Calculated properties

With rev-vdW-DF2, we obtain for the O_Se substitution with a neighbouring V_Se on the far side of free-standing 1L 2H-WSe2 (remark: not checked against measurements) a formation energy when neutral (from O2 gas and solid Se) of 0.66 eV.
Calculations on Ti on Mo's site in free-standing monolayer 2H-MoS2 with rev-vdW-DF2 (remark: not checked against measurements) yield a formation energy when neutral (from hcp Ti and bcc Mo) of -0.04 eV.
With HSE06, we obtain for V_S–C_S vacancy–substitution complex, coplanar, in isolated monolayer 2H-WS2 (remark: not checked against measurements) a formation energy when neutral (from graphite and α-S) of 7.07 eV.